First-principles data

Crystal, Space group, System, Method, Remark, Result
ordered In0.25Ga0.75P, "R3m, #160", "+2.4% uniaxial deformation along [1-100], cell otherwise fixed", DFT-PBE, -, harmonic average of the effective mass of holes over crystal directions 0.184 m_0; E(ε) − E(0) 4.910 meV atom⁻¹; stress along the uniaxial loading direction (positive for tension) 3.049 GPa
natrotantite (Na2O11Ta4), -, -, DFT-r2SCAN, -, harmonic average of the effective mass of holes over crystal directions 1.573 m_0
Mg3SeTe2, P3m1, -, PBE+D3(BJ), -, harmonic average of the effective mass of holes over crystal directions 0.456 m_0; Hill shear modulus 12.50 GPa; Young's modulus (Voigt–Reuss–Hill average) 34.00 GPa; elastic stiffness constant C11 61.32 GPa; elastic stiffness constant C12 31.68 GPa
Cl2IK3, "P-6m2, #187", P = 6 GPa, DFT-r2SCAN, -, harmonic average of the effective mass of holes over crystal directions 0.802 m_0
AlGa4N6Y, "P3m1, #156", -, DFT-PBE, -, harmonic average of the effective mass of holes over crystal directions 0.609 m_0
SnBiSbTe4, -, sheet, BLYP, -, harmonic average of the effective mass of holes over crystal directions 0.599 m_0
Al2B2BaO7, "R32, #155", "(0001)-plane biaxial strain: +3%, cell clamped out of plane", revPBE+D3, doubtful, harmonic average of the effective mass of holes over crystal directions 4.913 m_0
HfGeO4, P321, at 0.5 GPa, DFT-r2SCAN, doubtful, harmonic average of the effective mass of holes over crystal directions 3.535 m_0
C2SiTi, "R3m, #160", -, DFT-r2SCAN, -, harmonic average of the effective mass of holes over crystal directions 1.367 m_0
SnSi5C6, P3m1, -1.6% biaxial strain in the (0001) plane, DFT-PBE, -, harmonic average of the effective mass of holes over crystal directions 0.615 m_0; E(ε) − E(0) 9.564 meV atom⁻¹; average of the two in-plane principal stresses (tension taken as positive) -8.572 GPa
ordered YSc0.5Ga0.5N2, "Cm, #8", lattice parameters set to Y2ScInN4 values, DFT-PBEsol, "doubtful: a control may not isolate what it is meant to, or may not be quite as described", harmonic average of the effective mass of holes over crystal directions 0.556 m_0
ordered AlP0.75As0.25, "P-4m2, #115", (001) in-plane biaxial strain of +0.75%, DFT-PBE, doubtful, harmonic average of the effective mass of holes over crystal directions 0.316 m_0
MgZnO2, Pm, -, DFT-PBE, -, harmonic average of the effective mass of holes over crystal directions 1.079 m_0
InSc3N4, P-6m2, -, DFT-r2SCAN, -, harmonic average of the effective mass of holes over crystal directions 0.337 m_0
CrMoO6, -, "free-standing 2D crystal, in-plane strain: -0.5%, biaxial", DFT-r2SCAN, -, harmonic average of the effective mass of holes over crystal directions 1.142 m_0
FeGaO6Sb2, "R3, #146", (0001) in-plane biaxial strain of -2%, DFT-PBE, "doubtful: the k-points may have missed a band edge, or a crossing of bands", harmonic average of the effective mass of holes over crystal directions 2.005 m_0
ordered In0.5Ga0.5S, "P-3m1, #164", -, PBE+D3(BJ), -, harmonic average of the effective mass of holes over crystal directions 0.320 m_0; Hill shear modulus 18.39 GPa; Young's modulus (Voigt–Reuss–Hill average) 46.15 GPa; elastic stiffness constant C11 87.90 GPa; elastic stiffness constant C12 26.16 GPa
Zn5S4Te, I-4m2, -, DFT-PBEsol, -, harmonic average of the effective mass of holes over crystal directions 0.452 m_0
AlGa5P6, "Cm, #8", -2% uniaxial strain parallel to [010], DFT-PBE, -, harmonic average of the effective mass of holes over crystal directions 0.228 m_0; E(ε) − E(0) 3.667 meV atom⁻¹; stress along the uniaxial loading direction (positive for tension) -2.745 GPa
CrLi6O8Si, "Pm, #6", -, DFT-PBE, doubtful, harmonic average of the effective mass of holes over crystal directions 6.088 m_0
Ca2O6SnTi, "Fm-3m, #225", -, DFT (LDA), doubtful, harmonic average of the effective mass of holes over crystal directions 1.052 m_0
B2GaN7Sc4, "Cm, #8", -, DFT-PBE, doubtful, harmonic average of the effective mass of holes over crystal directions 0.754 m_0
ordered Ge0.5Si0.5C, "P-4m2, #115", "(001)-plane biaxial strain: -2.25%, cell clamped out of plane", GLLB-SC, -, harmonic average of the effective mass of holes over crystal directions 0.448 m_0
Hf2ZrTiO8, C222, +1.2% biaxial strain in the (001) plane, r2SCAN+D3(BJ), doubtful, harmonic average of the effective mass of holes over crystal directions 2.992 m_0